Calculated properties

| Crystal | Symmetry | System | Theory | Remark | Surface formation energy [J m⁻²] | experiment |
|---|---|---|---|---|---|---|
| FePdSi$_4$ | R-3m, no. 166 | (11-20)-oriented surface, slab thickness = 3.8 Å | SevenNet-l3i5 (machine-learned potential) | - | 1.4 | - |
| LiB$_2$C$_4$ | Amm2, no. 38 | (010)-oriented surface, slab thickness = 7.9 Å | GGA-PBEsol | - | 3.6 | - |
| BaIr$_2$P$_2$ | I4/mmm, no. 139 | (101)-oriented surface, slab thickness = 11.3 Å | PET-OMAD-S (machine-learned potential) | - | 1.1 | - |
| HfSn$_2$ | P6$_2$22, no. 180 | (0001)-oriented surface, slab thickness = 10.1 Å | GGA-PBE | doubtful: it includes the strain energy of another functional's geometry | 1.1 | - |
| Pt$_2$GeSi | Pmma, no. 51 | (100)-oriented surface, slab thickness = 4.9 Å | PET-OMat-S (machine-learned potential) | - | 0.5 | - |
| ZrTiO4 | C2/m | (110) surface, 11.0 Å film | r2SCAN+D3(BJ) | doubtful: it includes the strain energy of another functional's geometry | 1.0 | - |
| TaMnSi$_4$ | C2/m, no. 12 | (100)-oriented surface, slab thickness = 15.6 Å | GGA-PBE | - | 1.5 | - |
| ZrTiSi$_2$ | Pmn2$_1$, no. 31 | (100)-oriented surface, slab thickness = 7.5 Å | GGA-PBE | - | 1.8 | - |
| L10 PdAu | - | (110)-oriented surface, slab thickness = 8.0 Å | CHGNet 0.3.0 (machine-learned potential) | - | 0.8 | - |
| MgSn$_2$Br$_6$ | P-31m, no. 162 | (10-10)-oriented surface, slab thickness = 6.2 Å | MACE-MPA-0 (machine-learned potential) | - | 0.2 | - |
| Bi$_3$SbS$_3$Te$_3$ | Cm, no. 8 | (010)-oriented surface, slab thickness = 6.3 Å | GGA-PBEsol | - | 0.3 | - |
| 4H-elemental silver | - | (0001)-oriented surface, slab thickness = 11.7 Å | PW91 | - | 0.9 | Ag (Fm-3m): mean surface energy 1.14 J/m² (crystal-vapor) |
| CoFe | Cmmm, no. 65 | (100)-oriented surface, slab thickness = 9.9 Å | GGA-PBE | - | 2.5 | - |
| Ni$_2$Au$_3$Al$_3$ | P4mm, no. 99 | (110)-oriented surface, slab thickness = 9.2 Å | PET-OMat-S (machine-learned potential) | - | 0.8 | - |
| CuBS2 | I-42d | (110) surface, 7.0 Å film | GGA-PBE | doubtful: it includes the strain energy of another functional's geometry | 0.2 | - |
| Sr$_4$SSe$_3$ | R-3m, no. 166 | (10-10)-oriented surface, slab thickness = 6.3 Å | PET-OMat-S (machine-learned potential) | - | 0.8 | - |
| MoGeSi | I4mm | (110) surface, 11.5 Å film | revPBE | doubtful: it includes the strain energy of another functional's geometry | 1.8 | - |
| NbMoSi$_4$ | Cmmm, no. 65 | (100)-oriented surface, slab thickness = 4.6 Å | PET-MAD-S 1.6 (machine-learned potential) | - | 2.0 | - |
| akimotoite (magnesium metasilicate) | R-3, no. 148 | (11-20)-oriented surface, slab thickness = 7.2 Å | MACE-MPA-0 (machine-learned potential) | - | 1.3 | - |
| epsilon-iron monosilicide | - | (001)-oriented surface, slab thickness = 4.4 Å | PET-MAD-S 1.6 (machine-learned potential) | - | 2.7 | - |
| WMoN | P2/m, no. 10 | (110)-oriented surface, slab thickness = 4.9 Å | GGA-PBE | - | 1.7 | - |
| ilmenite CdSnO3 | R-3 | (0001) surface, 15.0 Å film | GGA-PBE | doubtful: it includes the strain energy of another functional's geometry | 0.5 | - |
| PtNiAl$_2$ | P2$_1$, no. 4 | (100)-oriented surface, slab thickness = 4.7 Å | GGA-PBE | doubtful: it includes the strain energy of another functional's geometry | 1.5 | - |
| 2H-copper gallium oxide | P6$_3$/mmc, no. 194 | (11-20)-oriented surface, slab thickness = 5.9 Å | MACE-MPA-0 (machine-learned potential) | - | 0.8 | - |